First-principles data

[PBE0-D3(BJ)] gas-phase reaction TiMe(OMe)3 → Ti(OMe)3 + Me: entropy of reaction, ΔS_rxn (T = 298 K, P = 1 bar) = 170 J/(mol K)
[r2SCAN+rVV10] initially bare MgO(100), after adsorbing 8.5 HCl per nm², removal of one surface atom as H2O(g), 1.41 nm² cell (remark: not checked against measurements; a rebuilt layer, which a real surface needn't reach; an upper bound): ΔE_removal at the most favorable site found, with any ligands drawn from the surface = 2.85 eV
[transition-state theory on r2SCAN+rVV10] β-Ga2O3(010) with 5.8 terminal (μ1) OH and 5.8 bridging OH per nm², reaction O-H* + SiCl4 → O-SiCl3* + HCl (first ligand exchange), in-plane supercell area of 1.37 nm² (remark: this method missed its lab check on barriers; a higher saddle may lie on the way; other bonds change too): base-10 log of the elementary-step rate constant, in s⁻¹, from the adsorbed initial state at 100 °C = 3.9, base-10 log of the elementary-step rate constant, in s⁻¹, from the adsorbed initial state at 200 °C = 6.3, base-10 log of the elementary-step rate constant, in s⁻¹, from the adsorbed initial state at 300 °C = 7.8, base-10 log of the elementary-step rate constant, in s⁻¹, from the adsorbed initial state at 400 °C = 8.9
[hybrid DFT (HSE06)] alpha-germanium, In_Ge–S_Ge, at the measured lattice, charge 0, spin 1/2, about C3v symmetry, nucleus: Ge with 4 Ge at 2.45 to 2.46 Å, 3.92 Å from the atom with the most spin, mean of 6 alike (remark: the cell is far too small for this state; sensitive to the k-mesh; rough, as it's sensitive to the k-mesh; the isotropic part lacks core polarization): isotropic ⁷³Ge hyperfine constant = -20.2 MHz, anisotropic ⁷³Ge hyperfine coupling constant b (A∥ = a + 2b) = -0.54 MHz
[LAK on r2SCAN geometries] amorphous In-Ga oxide (In:Ga = 1:2), O atom (bonded to 3 Ga; 2.82 Å from the defect) at an O vacancy holding one H (charge -1; as H on metal; the missing O was bonded to 3 Ga; nearest metals Ga at 1.6 Å, In at 2.2 Å, Ga at 2.3 Å, Ga at 2.9 Å and Ga at 3.4 Å) (remark: such values missed their lab check; a learned potential made the glass; metals trap two of the electrons, and in HSE06 such forms are almost never as stable as charge +1): ¹⁷O C_Q = 4.81 MHz
[HISS] O vacancy near the interfaces of ZrO2 over SiO2 on Si(001), 2.8 Å into the amorphous ZrO2 from interface 3, the second interface of SiO2 with ZrO2, at a site bonded to 4 Zr, Fermi level at the VBM of Si, against O2 molecules (remark: one site in one model; the defect moves or rebonds away from this site; a lower structure may be missing; not checked against measurements): formation energy (q = +2) = 4.59 eV
[r2SCAN+rVV10] one Sc atom on free-standing monolayer 1T-PtSe2 with two Se vacancies, one in each face and as close as they can be (remark: not checked against measurements; may not be converged; a trap on the path costs more to leave; leaving the opening costs more): cross-layer diffusion barrier starting at the landing site = 0.29 eV
[HSE06 on r2SCAN geometries] amorphous InGaO_x (In/Ga = 1/5), O atom (bonded to 1 In and 2 Ga at 1.83 to 2.09 Å), no defects, quench #6 (remark: such values missed their lab check; a learned potential made the glass): ¹⁷O C_Q = 5.49 MHz